Computed values

compound, space group, system, method, remark, mean electron effective mass [m_e]
BaSrIn2Sn2H2, Pc, 2 + 2 superlattice, DFT-r2SCAN, doubtful, 0.25